DFT results

Ge6Si5C3 in Cm | LAK (remark: doubtful: it includes the strain energy of another functional's geometry) | enthalpy of formation 0.38 eV/atom